DFT results

crystal; case; theory; minimum adsorbate–surface O–Ir distance [Å]; internal O-O bond length of the adsorbate [Å]
adsorbed O2 on the iridium (111) surface already bearing 1.2 methylcyclopentadienyl groups per square nanometer; slab area 1.61 × 10⁻¹⁴ cm² per cell; rev-vdW-DF2; 1.98; 1.43